Pb₃(BO₃)₂ (space group C2/m, #12), scheme: MBD-FI, parts: layers
functional: HSE06+TS
HSE06+TS exfoliation energy: 25.3 meV/Å²

TaPtTe₅ (space group Cmcm, #63), scheme: MBD-FI, parts: layers
functional: HSE06+TS (on r2SCAN+D4's structures)
HSE06+TS exfoliation energy: 22.96 meV/Å²

Ge₃As₂Te₆ (space group R3̄m, #166), scheme: MBD-FI, parts: layers
functional: HSE06+TS (on r2SCAN+rVV10's structures)
HSE06+TS exfoliation energy: 16.8 meV/Å²

Ta2Se (space group P4/nmm), scheme: MBD-FI, parts: layers
functional: HSE06+TS (on r2SCAN+D4's structures)
HSE06+TS exfoliation energy: 67.5 meV/Å²